{"compound": "amorphous InGaZnO4 (cooled at 3 K/ps)", "system": "In atom (bonded to 5 O; 3.84 Å from the defect) at interstitial H (charge -1; as H on metal; nearest metals Zn at 1.7 Å, In at 1.8 Å, In at 2.8 Å, Ga at 3.3 Å and Zn at 3.5 Å)", "method": "r2SCAN meta-GGA", "remark": "such values missed their lab check, which had only other elements; a learned potential made the glass; usually not the lowest form at this charge", "¹¹⁵In nuclear quadrupole coupling constant (C_Q) [MHz]": -274, "EFG tensor asymmetry": 0.67}